(10-10)-oriented ThIrAl surface (space group No. 189), 12.3 Å thick / hybrid DFT (HSE06) (remark: doubtful: it includes the strain energy of another functional's geometry) / specific surface energy 1.64 J/m2
(100)-oriented Y<sub>5</sub>SiSe<sub>5</sub> surface (space group No. 12), 12.1 Å thick / SevenNet-l3i5 (machine-learned potential) / specific surface energy 0.92 J/m2
Hf2TiO6 (space group P42/mnm), (001) surface, 9.4 Å film / hybrid DFT (HSE06) / specific surface energy 1.95 J/m2
(11-20)-oriented AuAg<sub>3</sub>In surface (space group No. 160), 7.4 Å thick / DFT-PBEsol / specific surface energy 0.86 J/m2
(100)-oriented Cs<sub>2</sub>AgAuCl<sub>2</sub>Br<sub>4</sub> surface (space group No. 139), 11.3 Å thick / hybrid DFT (HSE06) / specific surface energy 0.09 J/m2
NbW5Mo4 (space group P4/mmm), (110) surface, 8.9 Å film / HISS (remark: doubtful: it includes the strain energy of another functional's geometry) / specific surface energy 3.75 J/m2
(100)-oriented ordered GaAs<sub>0.5</sub>Sb<sub>0.5</sub> surface (space group No. 4), 3.8 Å thick / BEEF-vdW (remark: doubtful: it includes the strain energy of another functional's geometry) / specific surface energy 0.26 J/m2
(001)-oriented Nb<sub>4</sub>Ru<sub>5</sub>Ir surface (space group No. 2), 12.2 Å thick / r2SCAN-L (remark: doubtful: it includes the strain energy of another functional's geometry) / specific surface energy 2.62 J/m2